Q: What does HISS give for interstitial H in amorphous In-Hf-Zn oxide (In:Hf:Zn = 3:1:2) (remark: a learned potential made the glass; not checked against measurements; some of its traps are shallow in r2SCAN, and may ionise in a larger cell)?
A: The standard deviation over samples of the +1/-1 transition level, between each charge's most stable site is 0.25 eV.

Q: What does HSE06 give for interstitial hydrogen in amorphous indium aluminum zinc oxide (In:Al:Zn = 3:1:2) (remark: a learned potential made the glass; not checked against measurements; the RPA puts such levels lower in energy; some of its traps are shallow in r2SCAN, and may ionise in a larger cell)?
A: The standard deviation over samples of the +1/-1 transition level, between each charge's most stable site is 0.09 eV.